Crystal & Symmetry & System & Method & Remark & Substitutional energy [eV] \\
\hline
ordered Ge₁.₅Si₁.₅N₄ & Pm, No. 6 & In_Ge defect (site 3 of 3), 1 in 6 & r2SCAN meta-GGA & doubtful: it includes the strain energy of another functional's geometry & 3.46 \\
ScGaAl2N4 & P3m1 & Zn substituting for Al (site 1 of 2), 1 in 8 & PET-OMat-S (machine-learned potential) & - & 3.65 \\
MoRe₃S₄Te₄ & R3m, No. 160 & P_S defect (next to 3 Re), 1 in 8 & GGA-PBEsol & - & 0.81 \\
Al4PAs3 & Amm2 & Sn substituting for Al (next to 2 As and 2 P), 1 in 32 & DFT-LDA & doubtful: it includes the strain energy of another functional's geometry & 1.65 \\
3C-carborundum & - & In_Si defect, 1 in 16 & GGA-PBE & doubtful: it includes the strain energy of another functional's geometry & 4.31 \\
diamond-cubic Ge & Fd-3m & Ga substituting for Ge, 1 in 32 & DFT-LDA & doubtful & -0.01 \\
ordered Si₀.₅Ge₀.₅ & R-3m, No. 166 & Ga_Si defect, 1 in 14 & WC & doubtful: it includes the strain energy of another functional's geometry & 0.44 \\
ordered Ge₀.₆₂₅Si₀.₃₇₅ & Pmm2, No. 25 & Ga_Ge defect (next to 4 Ge), 1 in 20 & GGA-PBEsol & - & 0.15 \\
ordered Hf₀.₂₅Zr₀.₇₅O₂ & Pmm2, No. 25 & F_O defect (site 6 of 6), 1 in 16 & GGA-PBE & doubtful: it includes the strain energy of another functional's geometry & 1.61 \\
ordered TiGe₀.₅Si₁.₅ & C222₁, No. 20 & As_Ge defect, 1 in 4 & GGA-PBEsol & - & -0.29 \\
Li₂PtH₄ & I4/mmm, No. 139 & Ag_Pt defect, 1 in 4 & GGA-PBEsol & - & 2.76 \\
PbSi₅C₆ & Cm, No. 8 & Ge_Si defect (site 3 of 5), 1 in 10 & DFT-LDA & doubtful: it includes the strain energy of another functional's geometry & 1.05 \\
TiTaSi₄ & F222, No. 22 & In_Si defect (10-fold site), 1 in 24 & GGA-PBEsol & - & 1.83 \\
Ni2CuSn & Amm2 & Pb substituting for Sn (site 1 of 2), 1 in 8 & GGA-PBE & - & 1.16 \\
YSc₃O₆ & R3, No. 146 & Sn_Sc defect (site 1 of 3), 1 in 12 & PET-OMat-S (machine-learned potential) & - & 5.38 \\
Mo3GeSi5 & Fmm2 & Al substituting for Si (next to 3 Ge, 5 Mo and 2 Si), 1 in 15 & GGA-PBEsol & - & 0.29 \\
ordered Mg₀.₆Zn₀.₄O & I4/mmm, No. 139 & Bi_Mg defect (site 1 of 2), 1 in 15 & r2SCAN meta-GGA & - & 8.12 \\
Li2HfWO6 & R3 & Pb substituting for Li (3-fold site), 1 in 8 & GGA-PBE & - & 4.20 \\
OsSb2 & Pnnm & Nb substituting for Os, 1 in 8 & GGA-PBEsol & - & 0.68 \\
SrSi2 & P4332 & Ge substituting for Si, 1 in 16 & GGA-PBE & doubtful: it includes the strain energy of another functional's geometry & -0.05 \\
ZrMoS4 & P-6m2 & Bi substituting for Mo, 1 in 4 & MS2 & doubtful: it includes the strain energy of another functional's geometry & 3.49 \\
SrNb₃O₆ & R3m, No. 160 & Y_Sr defect, 1 in 7 & vdW-DF-C09 & doubtful: it includes the strain energy of another functional's geometry & -0.37 \\
zinc tin nitride (ZnSnN₂) & R3m, No. 160 & O_N defect (next to 3 Sn and 1 Zn), 1 in 14 & SevenNet-0 (machine-learned potential) & - & -2.36 \\
Sn2S3Te & Ima2 & N substituting for S (site 1 of 2), 1 in 12 & r2SCAN+D3(BJ) & doubtful: it includes the strain energy of another functional's geometry & 2.37 \\